r2SCAN gives Al2NbZr3 (P-3m1, no. 164) a mean E_vac for a set of vacancies of 2.27 eV.

r2SCAN gives HfGe (Fm-3m, no. 225) a mean E_vac for a set of vacancies of 2.88 eV.

r2SCAN predicts that Ir2W (P21/m, no. 11) has a mean E_vac for a set of vacancies of 2.46 eV.

r2SCAN gives NiFe2Si3 (P212121, no. 19) a mean E_vac for a set of vacancies of 1.02 eV.

r2SCAN predicts that Ni12Sc2Ge7 (P-6, no. 174) has a mean E_vac for a set of vacancies of 1.04 eV.

r2SCAN predicts that Al2MoTiSi2 (F222, no. 22) has a mean E_vac for a set of vacancies of 2.69 eV.

r2SCAN gives CuCeSi (P63/mmc, no. 194) a mean E_vac for a set of vacancies of 2.11 eV.

r2SCAN predicts that Al7OsRu5 (I4mm, no. 107) has a mean E_vac for a set of vacancies of 1.73 eV.

r2SCAN gives AlCu3Tb3Si2 (Cmc21, no. 36) a mean E_vac for a set of vacancies of 2.04 eV.

r2SCAN gives Be2TaYSi2 (P-3m1, no. 164) a mean E_vac for a set of vacancies of 1.54 eV.

r2SCAN predicts that NiCo2Si6 (P-3m1, no. 164) has a mean E_vac for a set of vacancies of 1.87 eV.

r2SCAN predicts that L12 YAl3 (Pm-3m) has a mean E_vac for a set of vacancies of 1.30 eV.